First-principles data

Task: estimate the B3LYP result for Ag2 As1 Ba2 P1 in P-6m2.
Answer: theoretical band gap 0.96 eV

Task: estimate the evGW0@PBEsol result for P1 Rb3 Se4 in I-43m (fixed Rb3SbSe4 cell).
Answer: theoretical band gap 3.69 eV

Task: estimate the HSE result for SiS2 (silicon disulfide) in P3221.
Answer: theoretical band gap 3.55 eV

Task: estimate the GGA-PBEsol result for O2 Pr1 Y1 in R-3m.
Answer: theoretical band gap 0.00 eV

Q: What does LMBJ give for F1 O1 Sr1 in C2/m (fixed CaOF cell)?
A: The theoretical band gap is 6.93 eV.

Q: What does GGA-PBEsol give for Heusler MnFe2Si (uniaxial strain ∥ [001]: -0.75%)?
A: The theoretical band gap is 0.00 eV.

Q: What does r2SCANh give for In2 P2 Sr1 in R-3m?
A: The theoretical band gap is 1.02 eV.

Q: What does HSEsol give for Ba2 O9 V3 in P21 (uniaxial strain ∥ [001]: +1.5%)?
A: The theoretical band gap is 2.63 eV.

Task: estimate the HSE result for CdZn2Se2S in Cc.
Answer: theoretical band gap 2.20 eV

Task: estimate the GGA-PBEsol result for C1 N3 Ti4 in I4/mmm (fixed Zr4CN3 cell).
Answer: theoretical band gap 0.00 eV

Task: estimate the HSE result for Bi2 Mg4 Na1 Sb1 in P4/mmm.
Answer: theoretical band gap 0.73 eV

Q: What does HSE give for Mg1 Zr3 in Pmmm (fixed Zr3Zn cell)?
A: The theoretical band gap is 0.00 eV.